Simulation summary

a random bcc W0.917Si0.083 alloy was studied in r²SCAN, where its mean Bader charge of W equals 0.03 e and its mean Bader charge of Si equals -0.37 e. Within r²SCAN, tetragonal NW2 (I4_1/amd, No. 141) is found to have an average Bader charge of W of 0.84 e and an average Bader charge of N of -1.68 e. Within r²SCAN, hexagonal CW (P-6m2, No. 187) is found to have an average Bader charge of W of 1.43 e and an average Bader charge of C of -1.43 e. a random hcp Ru0.833W0.167 alloy was studied in r²SCAN, where its mean Bader charge of W equals 0.76 e and its mean Bader charge of Ru equals -0.15 e. Within r2SCAN+rVV10, non-polar orthorhombic (Pbcn) Hf0.5Zr0.5O2 where W fills 12.5% and charge-compensating vacancies fill 6.25% of the cation sites (stress-free, Zr14Hf12W4O64 SQS supercell, one configuration) is found to have a mean Bader charge on W atoms of 3.16 e, a mean Bader charge on Hf atoms of 2.73 e, a mean Bader charge on Zr atoms of 2.69 e and a mean Bader charge on O atoms of -1.30 e. Within r²SCAN, W2C (P-31m) is found to have an average Bader charge of W of 0.89 e and an average Bader charge of C of -1.78 e.